First-principles data

At the r2SCAN+rVV10 level, the tetragonal (P42/nmc) phase of ZrO<sub>2</sub> doped with Ca on 6.25% of cation sites, with 3.12% of the O sites vacant for charge compensation (in-plane lattice fixed to the polar phase's (001) plane at +2% biaxial strain, most stable orientation of this phase, one Zr<sub>30</sub>Ca<sub>2</sub>O<sub>62</sub> special quasirandom structure) (remark: the tetragonal cell is distorted, and is tetragonal only on average) shows an average QTAIM atomic charge of Ca of 1.60 e, an average QTAIM atomic charge of Zr of 2.69 e and an average QTAIM atomic charge of O of -1.35 e.